Simulation summary

F5MgV (C2/c) by HSE06 hybrid DFT -> calculated VBM–CBM gap 3.72 eV
Ga2InTe3 (C2/m) by r2SCAN+rVV10 -> m* of holes at 4° from the normal to (100) 0.28 mₑ, hole effective mass along the b axis 1.0 mₑ, effective mass of holes at 4° to the c-axis 2.7 mₑ